DFT results

Crystal, Symmetry, Case, Theory, Remark, Result
ZnO, R3m, +1.5% uniaxial strain along [0001], PBEsol+D3(BJ), -, strain energy Es 0.598 meV/atom; axial stress under uniaxial loading (tensile positive) 1.561 GPa
ordered Mg0.8Zn0.2S, I-4m2, -, DFT-r2SCAN, -, harmonic average of the effective mass of holes over crystal directions 0.822 m_e
Al5N2As3, R3m, on the lattice of Ga5N2As3, DFT-r2SCAN, -, DOS near EF (about ±0.2 eV) 0.056 states/eV per atom
ZnPtRhV, I-4m2, -, DFT-PBEsol, doubtful: it relaxed to a cell whose proportions differ from the given one's by over 8%, DOS near EF (about ±0.4 eV) 0.840 states/eV per atom; spin polarization P close to the Fermi level 19.77 %; maximum phonon frequency at Γ (simulation cell) 271.1 cm^-1; maximum spin magnetic moment on a single atom 0.246 μ_B